First-principles data

crystal & space group & theory & remark & result \\
\hline
γ-caesium lead triiodide & - & r2SCAN+rVV10 & the crystal is unstable & ΔE for release of solid I 1.12 eV per I atom \\
AsCsSn & P6_3mc & r2SCAN+rVV10 & - & density ρ 5.13 g/cm3; energy above the lowest-energy combination of other phases 10 meV per atom; crystal binding energy relative to isolated atoms 2.94 eV atom⁻¹ \\
LiPt4Zn3 & P4/mmm & r2SCAN & - & rigidity modulus 47 GPa; Young's modulus of elasticity 127 GPa \\
MnFeCoNi & P4mm & r2SCAN & - & density ρ 7.95 g/cm3; crystal binding energy relative to isolated atoms 4.51 eV atom⁻¹; N(EF) 0.603 per eV per atom \\
GaCrO3 & R3c & PBE & - & ΔHf -1.85 eV atom⁻¹ \\
HgSr & Pm-3m & r2SCAN & - & net magnetic moment μ 0.00 Bohr magnetons per atom \\
F6ScTl3 & Fm-3m & DD-r2SCANH with spin-orbit coupling & - & DD-r²SCANH Eg(min. direct) − Eg(fundamental) 0.37 eV \\
Bi2Mg2Sr & P-3m1 & PBE & - & mean atomic volume 32.7 Å³ per atom \\